First-principles data

## Σ7 (21-30)[0001] symmetric tilt grain boundary in hcp Hf
DFT (r2SCAN) results
remark: not checked against measurements
perfect-crystal cleavage energy for the planes of the boundary: 4.10 J m-2

## (-103) twin boundary in the monoclinic phase of HfO2
DFT (r2SCAN) results
remark: not checked against measurements
perfect-crystal cleavage energy for the planes of the boundary: 4.68 J m-2

## Σ5 (310)[001] symmetric tilt grain boundary in rutile TiO2
DFT (r2SCAN) results
remark: not checked against measurements
perfect-crystal cleavage energy for the planes of the boundary: 2.58 J m-2

## Σ89 (994)[1-10] symmetric tilt grain boundary in bcc Ta
DFT (r2SCAN) results
remark: not checked against measurements
perfect-crystal cleavage energy for the planes of the boundary: 5.71 J m-2

## [1-210]-tilt (30-34) symmetric grain boundary in hexagonal close-packed titanium
DFT (r2SCAN) results
remark: not checked against measurements
perfect-crystal cleavage energy for the planes of the boundary: 3.93 J m-2

## Σ37 (610)[001] symmetric tilt grain boundary in fcc Au
DFT (r2SCAN) results
remark: not checked against measurements
perfect-crystal cleavage energy for the planes of the boundary: 2.16 J m-2

## [1-100]-tilt (11-26) symmetric grain boundary in hexagonal close-packed zirconium
DFT (r2SCAN) results
remark: not checked against measurements
perfect-crystal cleavage energy for the planes of the boundary: 3.86 J m-2

## symmetric [010] tilt grain boundary on the (301) plane in beta-tin
DFT (r2SCAN) results
remark: not checked against measurements
perfect-crystal cleavage energy for the planes of the boundary: 0.97 J m-2

## Σ51 (117)[1-10] symmetric tilt grain boundary in diamond-cubic Ge
DFT (r2SCAN) results
remark: not checked against measurements
perfect-crystal cleavage energy for the planes of the boundary: 2.77 J m-2

## Σ11(77-1)/(-5-57)[1-10] asymmetric tilt GB in fcc Ag
DFT (r2SCAN) results
remark: not checked against measurements
perfect-crystal cleavage energy for the planes of the boundary: 2.06 J m-2

## Σ3 [1-10] asymmetric tilt CSL boundary joining the (771) and (113) planes in diamond-cubic carbon
DFT (r2SCAN) results
remark: not checked against measurements
perfect-crystal cleavage energy for the planes of the boundary: 11.54 J m-2

## the (10-14) twin boundary in WC-type TaN
DFT (r2SCAN) results
remark: not checked against measurements
perfect-crystal cleavage energy for the planes of the boundary: 7.70 J m-2

## the Σ21 (541)[-111] symmetric tilt grain boundary in diamond-cubic Si
DFT (r2SCAN) results
remark: not checked against measurements
perfect-crystal cleavage energy for the planes of the boundary: 3.44 J m-2

## Σ59 (553)[1-10] symmetric tilt grain boundary in rock-salt HfN
DFT (r2SCAN) results
remark: not checked against measurements
perfect-crystal cleavage energy for the planes of the boundary: 4.88 J m-2

## Σ5 (210)[001] symmetric tilt grain boundary in bcc Fe
DFT (r2SCAN) results
remark: not checked against measurements
perfect-crystal cleavage energy for the planes of the boundary: 5.05 J m-2

## the (110) twin boundary in β-Ga2O3
DFT (r2SCAN) results
remark: not checked against measurements
perfect-crystal cleavage energy for the planes of the boundary: 3.48 J m-2